KGeF2Cl (space group P2_1/m, #11), (010) facet, 8.8 Å slab; r2SCAN; ionization energy: 6.33 eV
Cd4Hg2S3Se3 (space group Pmm2), neutral Hg interstitial, 24-atom cell, from the pure elements; PET-MAD-S 1.6 (machine-learned potential); defect formation energy: 1.87 eV
La9ScSn2 (space group P4/mmm, #123), neutral H interstitial (H_i), 24 atoms per supercell; TM; density of states within about 0.4 eV of the Fermi level: 1.179 states/eV per atom
lithium orthotantalate (Li3TaO4) (space group Pmn2_1, #31); PBEsol (remark: doubtful); lattice constant c: 4.805 Å
La2MnCo3As4 (space group P-4m2, #115), P-for-As substitution (P_As) (site 2 of 3), 1 out of 16; MACE-MPA-0 (machine-learned potential) (remark: not the ground state); substitution energy: -0.69 eV
Sc5Co2 (space group C2/c), (001) surface, 12.6 Å film; PBEsol; density of states within about 0.2 eV of the Fermi level: 1.095 states/eV per atom
monoclinic hafnium oxide, (100) facet, 5.0 Å slab; HSE06; electron affinity: 3.15 eV; vs experimental value: HfO2 (phase not stated): electron affinity 2.7 eV
Ca3La6B2CSn3 (space group C2/m, #12); PET-OMAD-S (machine-learned potential); highest zone-centre vibration of the computed cell: 394.9 cm⁻¹; energy of mixing from CaLa2CSn and CaLa2BSn in the P4/mmm structure: -0.894 meV/atom
TaCrAlC (space group P-6m2), (11-20) surface, 6.0 Å film; HSE12s (remark: doubtful: it includes the strain energy of another functional's geometry); surface energy: 2.52 J/m2
SnB2TiO6 (space group R-3, #148), vanadium-for-Ti substitution, 1 out of 4; AM05 (remark: doubtful: it includes the strain energy of another functional's geometry); substitution energy: 2.69 eV
HfNi2B2 (space group I4/mmm), Zr substituting for Hf, 1 in 5; HSE12s; density of states within about 0.4 eV of the Fermi level: 0.361 states/eV per atom
Ta4MoRuC2N4 (space group Cm, #8); LDA (remark: doubtful: it includes the strain energy of another functional's geometry); energy of formation: -0.65 eV/atom
dinickel boride (Ni2B) (space group I4/mcm, #140), Sc-for-Ni substitution (Sc_Ni), 1 out of 16; r2SCAN; substitution energy: -0.13 eV
FeCoNi4 (space group P3m1, #156); PBEsol; elastic constant C13: 120.3 GPa; elastic constant C33: 419.4 GPa; elastic constant C44: 72.21 GPa; largest spin moment on one atom: 2.382 μB; Poisson's ratio (Hill average): 0.316
CsRbOsO4 (space group I-4), Ba substituting for Rb, 1 in 4; r²SCAN+D3(BJ); net spin moment of the cell: 1 μB; largest spin moment on one atom: 0.111 μB
SrMg2Sn4 (space group P-1), neutral Mg vacancy, 28-atom cell; r2SCAN; density of states within about 0.4 eV of the Fermi level: 0.339 states/eV per atom
ScNbSi (space group I4/mmm), neutral Sc-on-Nb antisite, 30-atom cell, from the pure elements; PBEsol; defect formation energy: 0.15 eV
Mg4MnSTe4 (space group I-4), (100) surface, 19.7 Å film; HISS; electron affinity: 3.79 eV
CuCd2InSe4 (space group Cm, #8), (010) facet, 10.5 Å slab; HSE06; electron affinity: 4.14 eV
La3Ga3Ge (space group Imm2), (010) surface, 6.6 Å film; PBEsol; density of states within about 0.2 eV of the Fermi level: 0.986 states/eV per atom
ScHfP2 (space group R-3m), (10-10) surface, 4.2 Å film; PET-MAD-S 1.6 (machine-learned potential); surface energy: 1.47 J/m2
CsCl-type ruthenium monosilicide (space group Pm-3m, #221); HSE06; density of states within about 0.4 eV of the Fermi level: 0.117 states/eV per atom
Mg4Pd5Au4 (space group P-1, #2), Fe-for-Pd substitution (Fe_Pd) (next to 3 Au, 5 Mg and 4 Pd), 1 out of 10; r2SCAN; lattice constant a: 4.079 Å; lattice constant b: 7.476 Å; lattice constant c: 7.443 Å; mean distance from the doped site to its 12 nearest neighbours: 2.810 Å; change in volume per atom: 0.060 %
Ta3W4 (space group I4/mmm); EAM (force field); lowest optical phonon at the zone centre (negative if imaginary): 73.88 cm⁻¹
RbTlIn2I3Cl (space group Pm, #6); PBEsol; density: 4.865 g/cm³; mean distance to the nearest neighbour: 3.250 Å; lattice constant a: 8.336 Å; lattice constant b: 4.850 Å; lattice constant c: 8.345 Å; β of the conventional cell: 108.8 °
delafossite PdCoO2 (space group R-3m, #166), Hf-for-Pd substitution (Hf_Pd), 1 out of 7; LDA (remark: doubtful: it includes the strain energy of another functional's geometry); substitution energy: -3.61 eV
Pt8PdAl2 (space group C2/m, #12), (100) facet, 13.3 Å slab; TM; density of states within about 0.2 eV of the Fermi level: 0.750 states/eV per atom
ordered WS1.5Se0.5 (space group P3m1, #156), Ta-for-W substitution (Ta_W) (next to 3 S and 3 Se), 25% Ta substitution; r²SCAN+D3(BJ) (remark: doubtful: the moment doesn't fit the electron count, so bands are partly filled on this k-mesh); net spin moment of the cell: 0.720 μB; largest spin moment on one atom: 0.404 μB
NiAs-type PtSn (space group P6_3/mmc, #194), Co-for-Sn substitution (Co_Sn), 1 out of 16; WC (remark: doubtful: it includes the strain energy of another functional's geometry); substitution energy: 2.53 eV
ordered MoSe1.5Te0.5 (space group Pm, #6), neutral Mo vacancy defect (Vac_Mo) (next to 2 Mo, 5 Se and 1 Te), 24 atoms per supercell; LDA; density of states within about 0.4 eV of the Fermi level: 0.281 states/eV per atom
CaO3 (space group Aea2, #41), (100) facet, 11.3 Å slab; HSE06; surface energy: 0.54 J/m2
Pb2SnSeTe2 (space group P1, #1); PBEsol; lattice constant a: 4.441 Å; lattice constant b: 7.678 Å; lattice constant c: 11.75 Å